First-principles data

o-HfO2 (space group Pca21, #29), strontium substitutional on hafnium next to a fluorine substitutional on oxygen, charge 0, spin 1/2, on the O site with 3 Hf at a mean 2.10 Å, about C1 symmetry, nucleus: Hf with 7 O at 2.02 to 2.27 Å, 2.08 Å from the atom with the most spin
functional: HSE06 hybrid DFT
remark: this charge is never the stable one; the electron may be partly the host's own
site spin magnetisation (Voronoi-cell integration): -0.014 electrons
site-projected net spin of s character (PAW sphere): -0.001 electrons
PAW-sphere p spin population of the atom: -0.001 electrons
atomic d spin population ρd (PAW sphere): -0.013 electrons

reaction Ru(PhEt)(chd)* → Ru(PhEt)* + chd* on Ru(10-15) precovered with 1.2 PhEt per nm², 1.69 nm² cell, PhEt: ethylbenzene, chd: 1,3-cyclohexadiene
functional: rev-vdW-DF2
remark: this method missed its lab check on clean surfaces' barriers; close to its periodic image, so may depend on the cell's size
Ea,app (from the gas-phase reactant): -4.84 eV
transition-state destabilization relative to the clean surface, both energies referenced to the gas (positive = less stable): 0.17 eV

interstitial H in the near-interface region of the HfO2/GaN(0001) system, 5.1 Å into the GaN from interface 2, the N face, (000-1), of GaN against HfO2, bonded to 1 N at charge +1, bonded to 3 Ga at charge -1
functional: HSE06 hybrid DFT
remark: one site in one model; this method missed its lab check
1H isotropic hyperfine interaction at the main spin-bearing atom, charge state 0: 1171.5 MHz

the reaction SiBr2I2* → SiBrI2* + Br* on Si-terminated Mo5Si3(110)
functional: rev-vdW-DF2
remark: this method missed its lab check; a much lower path may exist; DFT didn't follow the whole path
forward activation barrier from the adsorbed reactant: 1.70 eV
Ea,app (from the gas-phase reactant): -0.78 eV